DFT results

crystal	space group	system	theory	calculated band gap [eV]	experiment
chalcopyrite GaCuSe2	-	+1% biaxial strain in the (100) plane, other dimensions held	HISS	1.89	unstrained GaCuSe2 (chalcopyrite, I-42d): band gap = 1.7 eV (298 K)
SrSn2Sb2	R-3m	on the lattice of SrAl2Sb2	GGA-PBEsol	0.00	-
Ga7AlAs7Bi	R3m	-	GGA-PBEsol	0.00	-
PbSnBa2O6	C2/m, monoclinic	-1% uniaxial strain along [100]	HSE	1.47	-
Sn3MgO4	Amm2	+1.5% shear strain between [010] and [100]	optB88-vdW	1.09	-
SbTeCl	P63mc, hexagonal	-	GW (G0W0@PBE)	1.46	-
RhBaAsO6	P312, trigonal	on the lattice of BaRhSbO6	HSE	1.56	-
W2ZrMoS8	P3m1	-	r2SCAN+rVV10	0.00	-
Bi2YLa	R-3m, rhombohedral	-	r2SCAN+SOC	0.00	-
MgSn2O3	Pmm2	-	HSE	0.89	-
SnNiSrGe2	I4mm, tetragonal	-	HSE	0.00	-
Al2Ga2N3P	Cmm2, orthorhombic	-	HSE	0.90	-
TiZnO3	Cmc21, orthorhombic	-1.5% uniaxial strain along [010]	HSE	4.14	unstrained TiZnO3 (R-3): band gap = 3.1 eV
Ga2InScN4	C2/m, monoclinic	on the lattice of ScInAl2N4	TPSS	1.80	-
PtTa3N	Pm-3m, cubic	-	HSE	0.00	-
Cu5ZrP	P4/mmm, tetragonal	on the lattice of ZrIr5P	r²SCAN	0.00	-
CdAgLaAs2	P3m1, trigonal	on the lattice of LaAgCdP2	HSE	0.94	-
InSc2BN4	R3m, rhombohedral	-	HSE	1.83	-
Sc2InYTe2	P4mm, tetragonal	-0.8% biaxial strain in the (001) plane	r²SCAN	0.00	-
Ag2MgGeS4	P-42m, tetragonal	-	HSE	1.71	-
Sc2MnO	R3m, rhombohedral	-	HSE	0.00	-
Al2S3	C2/m	-3% biaxial strain in the (001) plane	r2SCAN-L	2.52	unstrained Al2S3 (α, P61): band gap = 4.1 eV (300 K)
TiZrSn2Bi2	P4mm	-	LDA (VWN)	0.00	-
Zn2GeSiSb4	I-4, tetragonal	-	HSE	0.72	-